Computed values

Crystal, Space group, Functional, Remark, Alloy formation enthalpy from the P3m1 parent compounds SnSi₂C₃ and SnGe₂C₃ [meV/atom]
Sn₃Si₅GeC₉, P31m, TPSS, doubtful: it includes the strain energy of another functional's geometry, -1.258